Calculated properties

With DFT (r2SCAN), we obtain for YCuAl11 (space group C2/m) an elastic constant (C46) of -2.1 GPa.
With DFT (r2SCAN), we obtain for Mn5Al (space group C2/m) an elastic constant (C44) of 72.7 GPa, an elastic constant (C55) of 83.6 GPa, an elastic constant (C66) of 50.0 GPa, an elastic constant (C15) of 9.6 GPa, an elastic constant (C25) of 13.3 GPa and an elastic constant (C35) of -36.7 GPa.
Calculations on AgO4VZn (space group I-4) with DFT (r2SCAN) yield an elastic constant (C11) of 79.9 GPa, an elastic constant (C12) of 48.6 GPa, an elastic constant (C13) of 59.2 GPa, an elastic constant (C33) of 82.6 GPa, an elastic constant (C44) of 17.1 GPa and an elastic constant (C66) of 16.5 GPa.
With r2SCAN+rVV10, we obtain for GePdTe4 (space group P2/m) an elastic constant (C44) of 37.6 GPa, an elastic constant (C55) of 30.9 GPa, an elastic constant (C66) of 30.1 GPa, an elastic constant (C15) of 0.4 GPa, an elastic constant (C25) of 17.7 GPa and an elastic constant (C35) of -15.1 GPa.
With r2SCAN+rVV10, we obtain for ordered Ba0.25Sr0.25Ca0.5Te (space group P2/m) an elastic constant (C11) of 66.4 GPa, an elastic constant (C12) of 19.8 GPa, an elastic constant (C13) of 26.7 GPa, an elastic constant (C22) of 66.0 GPa, an elastic constant (C23) of 26.7 GPa and an elastic constant (C33) of 61.0 GPa.
Calculations on As2CuSr (space group Cmcm) with DFT (r2SCAN) yield an elastic constant (C44) of 29.2 GPa, an elastic constant (C55) of 15.4 GPa and an elastic constant (C66) of 45.6 GPa.
Calculations on B2NpO6 (space group C2) with r2SCAN+rVV10 yield an elastic constant (C44) of 54.1 GPa, an elastic constant (C55) of 71.6 GPa, an elastic constant (C66) of 26.0 GPa, an elastic constant (C15) of 20.4 GPa, an elastic constant (C25) of 49.4 GPa and an elastic constant (C35) of 75.7 GPa.
Calculations on Mg5Rh2 (space group R-3m) with DFT (r2SCAN) yield an elastic constant (C11) of 138 GPa, an elastic constant (C12) of 65.3 GPa, an elastic constant (C13) of 30.6 GPa, an elastic constant (C33) of 127 GPa, an elastic constant (C44) of 38.6 GPa and an elastic constant (C14) of 13.0 GPa.
With r2SCAN+rVV10, we obtain for Au3Br4Cs8 (space group C2/m) an elastic constant (C46) of 0.2 GPa.
With DFT (r2SCAN), we obtain for CaCu4In (space group F-43m) an elastic constant (C11) of 139 GPa, an elastic constant (C12) of 76.7 GPa and an elastic constant (C44) of 50.5 GPa.
With DFT (r2SCAN), we obtain for MoN2Sc (space group R-3m) an elastic constant (C11) of 460 GPa, an elastic constant (C12) of 124 GPa, an elastic constant (C13) of 168 GPa, an elastic constant (C33) of 461 GPa, an elastic constant (C44) of 209 GPa and an elastic constant (C14) of 59.3 GPa.
With DFT (r2SCAN), we obtain for H6PdSr2 (space group I4/mmm) an elastic constant (C11) of 121 GPa, an elastic constant (C12) of 35.9 GPa, an elastic constant (C13) of 32.0 GPa, an elastic constant (C33) of 90.8 GPa, an elastic constant (C44) of 43.7 GPa and an elastic constant (C66) of 33.8 GPa.
With DFT (r2SCAN), we obtain for Ba3In4Mg4 (space group Immm) an elastic constant (C11) of 61.8 GPa, an elastic constant (C12) of 23.8 GPa, an elastic constant (C13) of 18.7 GPa, an elastic constant (C22) of 47.1 GPa, an elastic constant (C23) of 15.8 GPa and an elastic constant (C33) of 58.4 GPa.
Calculations on C2MnSc2 (space group C2/m) with DFT (r2SCAN) yield an elastic constant (C44) of 64.2 GPa, an elastic constant (C55) of 88.5 GPa, an elastic constant (C66) of 77.1 GPa, an elastic constant (C15) of 17.4 GPa, an elastic constant (C25) of -5.6 GPa and an elastic constant (C35) of 15.7 GPa.
With r2SCAN+rVV10, we obtain for La6Ge2Te3S (space group C2/m) an elastic constant (C11) of 143 GPa, an elastic constant (C12) of 20.4 GPa, an elastic constant (C13) of 26.1 GPa, an elastic constant (C22) of 108 GPa, an elastic constant (C23) of 59.8 GPa and an elastic constant (C33) of 101 GPa.
With r2SCAN+U, we obtain for O2V (space group P-1) an elastic constant (C11) of 191 GPa, an elastic constant (C12) of 70.1 GPa, an elastic constant (C13) of 105 GPa, an elastic constant (C22) of 216 GPa, an elastic constant (C23) of 119 GPa and an elastic constant (C33) of 261 GPa.
With DFT (r2SCAN), we obtain for Ge4La3Ru2 (space group C2/m) an elastic constant (C46) of 12.6 GPa.
With DFT (r2SCAN), we obtain for Zr2Rh2In3 (space group C2/m) an elastic constant (C46) of -6.0 GPa.
With DFT (r2SCAN), we obtain for MoNNb (space group P4/nmm) an elastic constant (C11) of 562 GPa, an elastic constant (C12) of 204 GPa, an elastic constant (C13) of 169 GPa, an elastic constant (C33) of 533 GPa, an elastic constant (C44) of 136 GPa and an elastic constant (C66) of 237 GPa.
With DFT (r2SCAN), we obtain for Fe2Te4V (space group C2/m) an elastic constant (C44) of 28.4 GPa, an elastic constant (C55) of 14.1 GPa, an elastic constant (C66) of 10.7 GPa, an elastic constant (C15) of 4.4 GPa, an elastic constant (C25) of 10.3 GPa and an elastic constant (C35) of 17.2 GPa.
Calculations on C6H5N3 (space group P2_1/m) with r2SCAN+rVV10 yield an elastic constant (C11) of 14.3 GPa, an elastic constant (C12) of 7.9 GPa, an elastic constant (C13) of 12.4 GPa, an elastic constant (C22) of 37.6 GPa, an elastic constant (C23) of 12.1 GPa and an elastic constant (C33) of 33.3 GPa.
Calculations on rock-salt HK with DFT (r2SCAN) yield an elastic constant (C11) of 32.2 GPa, an elastic constant (C12) of 5.7 GPa and an elastic constant (C44) of 10.0 GPa.
With r2SCAN+U, we obtain for CoCsO2 (space group Cmce) (remark: elastically unstable) an elastic constant (C44) of 7.6 GPa, an elastic constant (C55) of -4.3 GPa and an elastic constant (C66) of 7.2 GPa.
With DFT (r2SCAN), we obtain for Bi2Hf6Zn (space group P-62m) an elastic constant (C11) of 202 GPa, an elastic constant (C12) of 87.5 GPa, an elastic constant (C13) of 77.5 GPa, an elastic constant (C33) of 159 GPa and an elastic constant (C44) of 71.6 GPa.
Calculations on BaSrS2 (space group R-3m) with r2SCAN+rVV10 yield an elastic constant (C11) of 87.1 GPa, an elastic constant (C12) of 26.6 GPa, an elastic constant (C13) of 35.4 GPa, an elastic constant (C33) of 81.6 GPa, an elastic constant (C44) of 39.9 GPa and an elastic constant (C14) of 12.2 GPa.
With DFT (r2SCAN), we obtain for Al3MgPd4 (space group P4/mmm) an elastic constant (C11) of 246 GPa, an elastic constant (C12) of 78.3 GPa, an elastic constant (C13) of 132 GPa, an elastic constant (C33) of 180 GPa, an elastic constant (C44) of 83.0 GPa and an elastic constant (C66) of 30.3 GPa.
With r2SCAN+rVV10, we obtain for C6H9Br2IN2 (space group P-1) an elastic constant (C11) of 19.4 GPa, an elastic constant (C12) of 8.4 GPa, an elastic constant (C13) of 7.4 GPa, an elastic constant (C22) of 23.1 GPa, an elastic constant (C23) of 8.2 GPa and an elastic constant (C33) of 23.5 GPa.
With r2SCAN+rVV10, we obtain for Ag2CuSbTe4 (space group I-42m) an elastic constant (C11) of 59.4 GPa, an elastic constant (C12) of 43.5 GPa, an elastic constant (C13) of 44.5 GPa, an elastic constant (C33) of 60.2 GPa, an elastic constant (C44) of 18.1 GPa and an elastic constant (C66) of 13.2 GPa.
Calculations on Au2La2Y3 (space group C2/m) with DFT (r2SCAN) yield an elastic constant (C44) of 24.8 GPa, an elastic constant (C55) of 19.9 GPa, an elastic constant (C66) of 22.8 GPa, an elastic constant (C15) of -0.5 GPa, an elastic constant (C25) of 2.4 GPa and an elastic constant (C35) of 3.6 GPa.
With r2SCAN+rVV10, we obtain for Na2C6O4Br2·4H2O (space group P-1) an elastic constant (C24) of -0.6 GPa, an elastic constant (C25) of -0.1 GPa, an elastic constant (C26) of -4.5 GPa, an elastic constant (C34) of -4.0 GPa, an elastic constant (C35) of -14.9 GPa and an elastic constant (C36) of -2.5 GPa.
Calculations on C20H10N4O2 (space group P-1) with r2SCAN+rVV10 yield an elastic constant (C24) of 3.8 GPa, an elastic constant (C25) of 2.2 GPa, an elastic constant (C26) of 16.6 GPa, an elastic constant (C34) of -5.3 GPa, an elastic constant (C35) of -14.5 GPa and an elastic constant (C36) of -1.1 GPa.
With DFT (r2SCAN), we obtain for TlHPO3 (space group P21/c) an elastic constant (C46) of 0.4 GPa.